amorphous indium gallium zinc oxide with an atomic ratio of In:Ga:Zn = 2:1:2, O atom (bonded to 3 Zn; 3.16 Å from the defect) at an O vacancy (charge +2; the missing O was bonded to 2 In and 2 Zn; nearest metals In at 2.4 Å, Zn at 2.7 Å, In at 2.8 Å, Zn at 3.2 Å and In at 3.6 Å); HSE06 on r2SCAN geometries (remark: such values missed their lab check; a learned potential made the glass; includes a lasting rearrangement of the glass); nuclear quadrupole coupling constant C_Q of ¹⁷O: 5.26 MHz
a Si vacancy near the interface of pseudomorphic Si0.75Ge0.25 on Si(001), 3.4 Å into the Si from interface 1, at a site bonded to 4 Si; HSE (remark: one site in one model; this method missed its lab check); -1/-2 trap level above the Si0.75Ge0.25 valence band edge: 0.61 eV; Ec − E(-1/-2), Si0.75Ge0.25: 0.31 eV; energy of the -1/-2 charge transition level above the valence-band maximum of silicon: 0.87 eV; E_CBM(Si) − ε(-1/-2): 0.26 eV